Simulation summary

According to PW6B95-D3(BJ)//ωB97X-D3(BJ), the homogeneous gas reaction in which RuCl4 and Zn(C2H5)2 swap ligands to yield Ru(C2H5)Cl3 and Zn(C2H5)Cl (remark: not checked against measurements; a ground state's spin is unsure) has a H(products) − H(reactants) at 298 K of -146.6 kJ mol⁻¹.

According to ωB97M-V//ωB97X-D3(BJ), the gas-phase silylation Nb(N(CH3)2)5 + Si2H6 → Nb(N(CH3)2)4(SiH3) + SiH3N(CH3)2 (remark: not checked against measurements) has a H(products) − H(reactants) at 298 K of -1.3 kJ mol⁻¹, a Gibbs free energy of reaction at 100 °C and 1 bar of -15.0 kJ mol⁻¹, a Gibbs free energy of reaction at 200 °C and 1 bar of -18.1 kJ mol⁻¹, a Gibbs free energy of reaction at 300 °C and 1 bar of -21.0 kJ mol⁻¹ and a Gibbs free energy of reaction at 400 °C and 1 bar of -23.8 kJ mol⁻¹.

According to ωB97M-V//ωB97X-D3(BJ), the homogeneous gas reaction in which SiCl(CH3)3 and GeH4 swap ligands to yield SiH(CH3)3 and GeH3Cl (remark: not checked against measurements) has a H(products) − H(reactants) at 298 K of 50.4 kJ mol⁻¹, a Gibbs free energy of reaction at 100 °C and 1 bar of 44.5 kJ mol⁻¹, a Gibbs free energy of reaction at 200 °C and 1 bar of 43.0 kJ mol⁻¹, a Gibbs free energy of reaction at 300 °C and 1 bar of 41.5 kJ mol⁻¹ and a Gibbs free energy of reaction at 400 °C and 1 bar of 40.0 kJ mol⁻¹.

According to PBE0-D3(BJ)//ωB97X-D3(BJ), the gas-phase formation of Ti(PH2)I3 and HI from TiI4 and PH3 by protonolysis (remark: the same calculation in ωB97M-V missed its lab check on transition metals' reaction enthalpies) has a H(products) − H(reactants) at 298 K of 109.1 kJ mol⁻¹.